First-principles data

According to transition-state theory on PBE0-D3(BJ) on r²SCAN+rVV10 geometries, one Ne atom in glassy Al2SiO5 (remark: not checked against measurements; a learned potential made the glass; uncertain by an order of magnitude or more; a real film may be far more permeable) has a log10 of the permeation coefficient in mol/(m·s·Pa) (low-pressure limit, 25 °C, median of 5 cells) of -44.4, a log10 of the permeation coefficient in mol/(m·s·Pa) (low-pressure limit, 200 °C, median of 5 cells) of -33.2, a log10 of the permeation coefficient in mol/(m·s·Pa) (low-pressure limit, 400 °C, median of 5 cells) of -27.5 and a log10 of the permeation coefficient in mol/(m·s·Pa) (low-pressure limit, 900 °C, median of 5 cells) of -21.7. According to transition-state theory on r²SCAN+rVV10, one NH3 molecule in a-SiO_x with x = 1.5 (simulation cell: Si44O66) (at one cell's bottleneck, in a ring of 10 Si and 4 O atoms, centred 1.7 Å from the nearest atom of the undisturbed glass, closest contact H to O 1.98 Å) (remark: not checked against measurements; the glass is a bond-switching model; may hold only below about 10^3 Pa; for the intact gas, which may also react with the glass; a lower path may be missing; uncertain by an order of magnitude or more; a real film may be far more permeable) has a log10 permeability coefficient (mol m⁻¹ s⁻¹ Pa⁻¹) for that cell at 25 °C, dilute gas of -27.5.